We ran rev-vdW-DF2 on γ-InSe [R3m] and found that its cell volume per atom is 29.8 A^3/atom.

When In<sub>5</sub>As<sub>3</sub>Te<sub>3</sub> [Pmm2] is calculated with HSE06, the magnetic moment per atom is 0.00 Bohr magnetons per atom.